First-principles data

| Compound | Case | Theory | Remark | log₁₀ of the forward rate constant k_f (s⁻¹) at 200 °C | log₁₀ of the forward rate constant k_f (s⁻¹) at 300 °C | log₁₀ of the forward rate constant k_f (s⁻¹) at 400 °C |
|---|---|---|---|---|---|---|
| the reaction RhF6* → RhF5* + F* on Rh(111) precovered with 7.9 CO per nm² | 1.01 nm² cell | harmonic transition-state theory on RPBE//rev-vdW-DF2 | may be too fast, as any rise to the separated fragments isn't counted | 5.0 | 6.4 | 7.4 |